WO3 in P2_1/c, C_O center, 4e Wyckoff site, 2 W neighbours, mean distance 1.97 Å / DD-RSH-CAM (remark: not converged with the cell's size; a lower state may be missing; an unsure finite-size correction) / ε(+6/+5) − Ev: 2.99 eV / Ec − ε(+6/+5): 0.88 eV
monoclinic Ga2O3, O_i–O_i, energetically preferred configuration in each charge state / DD-r²SCAN (remark: not checked against measurements) / ε(0/−2) − Ev: 3.57 eV / ∂(ε(0/-2) − E_VBM)/∂P: -8 meV/GPa / d(EC − ET)/dp, 0/-2 level: 53 meV/GPa
2H-MoS2 in P63/mmc, Ti on Mo's site / r²SCAN+rVV10 with HSE06 band edges (remark: not converged with the cell's size; less sure for a partly filled d or f shell; this method missed its lab check) / ε(0/−1) − Ev: 0.40 eV / Ec − ε(0/−1): 1.08 eV
periclase (MgO), Os_Mg center, energetically preferred configuration in each charge state / DD-r²SCAN (remark: not checked against measurements) / ε(+1/0) − Ev: 4.64 eV / ∂(ε(+1/0) − E_VBM)/∂P: -2 meV/GPa / d(EC − ET)/dp, +1/0 level: 66 meV/GPa
a vacancy of N in free-standing monolayer ZrNCl (β) / r²SCAN+rVV10 + spin-orbit coupling (remark: a shallow level, mostly set by the cell's size; depends on the cell's size; such values missed their lab check) / ε(+1/0) − Ev: 1.87 eV / Ec − ε(+1/0): 0.32 eV / charge-state transition energy E(+1/0) on the absolute vacuum scale: -5.07 eV
Ni_Se point defect in suspended monolayer 1T-PtSe2 / HSE06 (remark: such values missed their lab check) / ε(+1/0) − Ev: 0.26 eV / Ec − ε(+1/0): 1.71 eV / charge-state transition energy E(+1/0) on the absolute vacuum scale: -5.87 eV / ε(0/−1) − Ev: 1.62 eV / Ec − ε(0/−1): 0.36 eV / charge-state transition energy E(0/-1) on the absolute vacuum scale: -4.51 eV
free-standing 2H-WSe2 monolayer with As at the Se site / r²SCAN+rVV10 (remark: depends on the cell's size; a carrier spreads over the cell; such values missed their lab check) / ε(0/−1) − Ev: 0.45 eV / Ec − ε(0/−1): 1.25 eV / charge-state transition energy E(0/-1) on the absolute vacuum scale: -4.89 eV
ZnTe in F-43m, interstitial C / DD-RSH-CAM (remark: a lower state may be missing; spin-orbit coupling matters here, and is left out; a charge may not be stable; this method missed its lab check) / ε(+2/+1) − Ev: 0.03 eV / Ec − ε(+2/+1): 2.77 eV
alpha-quartz SiO2 in P3_221, Cu_Si center, energetically preferred configuration in each charge state / r²SCAN (remark: not checked against measurements) / ε(−1/−2) − Ev: 4.05 eV / ∂(ε(-1/-2) − E_VBM)/∂P: 25 meV/GPa / d(EC − ET)/dp, -1/-2 level: 68 meV/GPa
InGaZnO4 in P2/m, Ir_Ga center, cation-ordered cell, M = 1 μB at charge +1, M = 2 μB at charge 0 / HSE06 / ε(+1/0) − Ev: 2.20 eV / Ec − ε(+1/0): 0.82 eV
Al7BN8 in Cm, Ga_Al center, ordered compound, not a random alloy, Wyckoff site 4b, 4 × N at d_avg = 1.90 Å / r²SCAN with HSE06 band edges (remark: a charge may not be stable; the host's gap may be too narrow) / ε(+2/+1) − Ev: 0.65 eV / Ec − ε(+2/+1): 4.44 eV / ε(+1/0) − Ev: 0.72 eV / Ec − ε(+1/0): 4.36 eV
YAG (Y3Al5O12) in Ia-3d, Ga_Y center / HSE06 (remark: the carriers may be the host's own; a charge may not be stable; the host's gap may be too narrow) / ε(+2/+1) − Ev: 0.56 eV / Ec − ε(+2/+1): 5.73 eV
a vacancy on an inner site of N in free-standing monolayer MoSi2N4 / r²SCAN+rVV10 (remark: such values missed their lab check) / ε(+1/0) − Ev: 0.61 eV / Ec − ε(+1/0): 1.30 eV / charge-state transition energy E(+1/0) on the absolute vacuum scale: -4.87 eV / ε(0/−1) − Ev: 1.42 eV / Ec − ε(0/−1): 0.48 eV / charge-state transition energy E(0/-1) on the absolute vacuum scale: -4.05 eV
beta-Si3N4 in P63/m, Sb on N's site, on the N site with 3 Si neighbours at a mean 1.74 Å, net spin 0 μB at charge +2 and 1 μB at charge +1, in a metastable form at charge +2 / DD-r²SCAN (remark: it has rearranged away from the named sites; one charge is never the lowest (negative U)) / ε(+2/+1) − Ev: 2.38 eV / Ec − ε(+2/+1): 4.57 eV
Co on W's site in free-standing monolayer 2H-WS2 / dielectric-dependent range-separated hybrid r²SCAN (remark: such values missed their lab check) / ε(−1/−2) − Ev: 2.75 eV / Ec − ε(−1/−2): 0.18 eV / charge-state transition energy E(-1/-2) on the absolute vacuum scale: -3.69 eV
wurtzite CdSe in P63mc, Ta on Cd's site / r²SCAN+rVV10 with HSE06 band edges (remark: spin-orbit coupling matters here, and is left out; less sure for a partly filled d or f shell; an unsure finite-size correction) / ε(+3/+2) − Ev: 0.67 eV / Ec − ε(+3/+2): 0.92 eV
In-substitutional Ga in freestanding ML InSe / HSE06 (remark: the defect holds the carrier little better than the perfect sheet does; such values missed their lab check) / ε(+2/+1) − Ev: -0.47 eV / Ec − ε(+2/+1): 2.74 eV / charge-state transition energy E(+2/+1) on the absolute vacuum scale: -6.90 eV / ε(+1/0) − Ev: -0.20 eV / Ec − ε(+1/0): 2.47 eV / charge-state transition energy E(+1/0) on the absolute vacuum scale: -6.64 eV
LiNbO3-type LiTaO3, W_Li center / HSE06 (remark: spin-orbit coupling matters here, and is left out; less sure for a partly filled d or f shell; the host's gap is unsure) / ε(+4/+3) − Ev: 3.53 eV / Ec − ε(+4/+3): 1.96 eV / ε(+3/+2) − Ev: 3.80 eV / Ec − ε(+3/+2): 1.68 eV / ε(+2/+1) − Ev: 4.37 eV / Ec − ε(+2/+1): 1.11 eV
monoclinic HfO2 in P2_1/c, N_O center, 3-fold Hf-coordinated O site, mean distance 2.08 Å, total magnetic moment 0 μB for q = +3 and 1 μB for q = +2, metastable configuration for q = +3 / HISS (remark: one charge is never the lowest (negative U); a lower electronic state was found; the host itself traps this carrier about as well; this method missed its lab check) / ε(+3/+2) − Ev: 0.77 eV / Ec − ε(+3/+2): 5.81 eV
Co on Mo's site in free-standing monolayer 2H-MoTe2 / rev-vdW-DF2 (remark: such values missed their lab check) / ε(+2/+1) − Ev: -0.48 eV / Ec − ε(+2/+1): 1.59 eV / charge-state transition energy E(+2/+1) on the absolute vacuum scale: -5.56 eV / ε(+1/0) − Ev: 0.29 eV / Ec − ε(+1/0): 0.81 eV / charge-state transition energy E(+1/0) on the absolute vacuum scale: -4.79 eV
an extra Ga atom in amorphous Al2O3, mean over cells' lowest sites / PBEsol on r²SCAN geometries (remark: not checked against measurements; a learned potential made the glass; this method may prefer other sites) / ε(+3/+1) − Ev: 1.44 eV
O on B's site beside Cl on N's site in free-standing monolayer h-BN / r²SCAN+rVV10 + spin-orbit coupling (remark: the same atoms are lower as another defect; such values missed their lab check) / ε(+1/0) − Ev: 0.74 eV / charge-state transition energy E(+1/0) on the absolute vacuum scale: -5.30 eV / ε(0/−1) − Ev: 2.80 eV / charge-state transition energy E(0/-1) on the absolute vacuum scale: -3.24 eV
wurtzite GaN, P_i center / G₀W₀@r²SCAN + r²SCAN relaxation energies (remark: a lower state may be missing; the host's gap may be too narrow; not converged with the cell's size; not checked against measurements) / ε(0/−1) − Ev: 3.02 eV
ferroelectric orthorhombic ZrO2, P_O center, lattice site of multiplicity 4 and Wyckoff letter a, bonded to 3 Zr and 1 O, bond lengths averaging 2.23 Å / DD-RSH-CAM (remark: an unsure finite-size correction; this method missed its lab check) / ε(+5/+3) − Ev: 3.32 eV / Ec − ε(+5/+3): 3.14 eV